ScNiSi3 (Cmmm), (100) surface, 3.8 Å film by HSE06 -> density of states within about 0.2 eV of the Fermi level 0.451 states/eV per atom
AlZn2SrSi (I4mm, No. 107), (100) facet, 6.4 Å thick film by SG4 (remark: doubtful) -> density of states within about 0.2 eV of the Fermi level 0.458 states/eV per atom
TiTl2LiCl6 (R-3, No. 148), (10-10) facet, 6.0 Å thick film by LDA -> density of states within about 0.2 eV of the Fermi level 0.581 states/eV per atom, spin polarisation near the Fermi level 100 %, largest spin moment on one atom 0.810 μB
Ti5Sb3 (I4/mcm, No. 140), (101) facet, 4.8 Å thick film by MS-B86bl -> density of states within about 0.2 eV of the Fermi level 1.091 states/eV per atom